## As3MnRh6Si in No. 187
DFT-r2SCAN results
remark: metallic, and in good metals electrons carry most of the heat
bulk modulus divided by modulus of rigidity: 3.13
P-wave velocity V_P: 5.52 km s⁻¹
sound velocity v_T (shear mode): 2.61 km s⁻¹
v_m: 2.94 km s⁻¹
T_D: 357 K
minimum lattice thermal conductivity κ_min: 0.99 W m⁻¹ K⁻¹

## CuSc2Zn3 in No. 25
DFT-r2SCAN results
remark: metallic, and in good metals electrons carry most of the heat
bulk modulus divided by modulus of rigidity: 1.70
P-wave velocity V_P: 5.25 km s⁻¹
sound velocity v_T (shear mode): 3.02 km s⁻¹
v_m: 3.35 km s⁻¹
T_D: 391 K
minimum lattice thermal conductivity κ_min: 0.96 W m⁻¹ K⁻¹